DFT results

Crystal  Case  Theory  Remark  ΔE_seg for the lowest-energy segregation site, bulk NiAl substitutional reference (negative = attractive) [eV]
substitutional Zr at the Ni site of the Σ5 (310)[001] symmetric tilt grain boundary in CsCl-type NiAl  one solute per 0.78 nm² of boundary area  PBEsol  not checked against measurements  -2.46